DFT results

NbMn intermetallic, (010) film, around 11 Å thick, {110} surface in the parent cubic setting, substitutional Ti on the outermost Mn sites / vdW-DF-cx / work function 4.3 eV
(11-20)-oriented tin monocarbide surface (P3m1), film thickness 7.1 Å / LDA / work function 4.5 eV
titanium iridium silicide TiIrSi2 (P2_1/m), (001) face, film thickness 12.0 Å / LDA / work function 5.0 eV
Sn2GeSi, (010) film, about 8 Å thick, orientation given in the ordered crystal's axes, with lead in place of the outermost germanium / r²SCAN / work function 4.1 eV
(10-11)-oriented Hf3Sb2S3 surface (P-62m), film thickness 10.0 Å / PBE / work function 5.1 eV
(110)-oriented fluorite-type lutetium dihydride surface, film thickness 3.5 Å / revPBE+D3(BJ) / work function 2.3 eV
scandium aluminum nitride Sc4AlN5 (C2/m), (100) face, film thickness 9.0 Å / PBEsol / work function 3.4 eV
FeCoNi intermetallic (P2/m), (001) face, film thickness 12.2 Å / PBE / work function 5.0 eV
dihafnium silicide, (101) film, ~10 Å thick, outermost Si replaced by Ge / PBE / work function 3.1 eV
(0001)-oriented beta-moly disilicide surface (P6_222), film thickness 13.1 Å / PBEsol / work function 4.3 eV; vs expt.: MoSi2 (I4/mmm): work function = 4.73 eV
YSn3 intermetallic (Pm-3m), (111) face, film thickness 10.6 Å / r²SCAN / work function 3.9 eV
(010)-oriented NbWGe2Si2 surface (Cm), film thickness 4.9 Å / r2SCAN+rVV10 / work function 4.8 eV
IrSn2 intermetallic (Fm-3m), (110) face, film thickness 9.0 Å / PBEsol / work function 4.7 eV
(100)-oriented MnP-type chromium monoarsenide surface, film thickness 11.2 Å / r²SCAN (remark: doubtful: the cells may differ in a second way, such as a distortion that only some of them made, so their differences needn't come from the stated change) / work function 5.0 eV
hafnium zirconium titanium nitride HfZrTiN3 (Imm2), (010) face, film thickness 8.9 Å / PBEsol / work function 2.4 eV
Hf3N2 (R3m), (11-20) surface, 8.0 Å film / PBE / work function 3.6 eV
platinum palladium silicide PtPdSi (C2/m), (100) face, film thickness 9.8 Å / optB88-vdW / work function 4.8 eV
MoS2, P substituting for S in a sheet, 1 in 24 / r²SCAN / work function 6.0 eV
TiTaSi4 (Amm2), (010) surface, 3.5 Å film / r2SCAN+SOC / work function 4.7 eV
tantalum(III) nitride, (11-20) film, ~9 Å thick, outermost Ta replaced by Nb / PBEsol / work function 4.1 eV
CuZnAl4 intermetallic (I422), (100) face, film thickness 6.1 Å / PBEsol / work function 4.4 eV
HfTi2N3 (P-3m1), (10-10) surface, 5.4 Å film / PBE / work function 4.1 eV
W6Cr7 intermetallic (R-3m), (10-11) face, film thickness 4.1 Å / r²SCAN (remark: doubtful) / work function 4.4 eV
CoAg intermetallic (R-3m), (10-10) face, film thickness 5.5 Å / PBE / work function 4.4 eV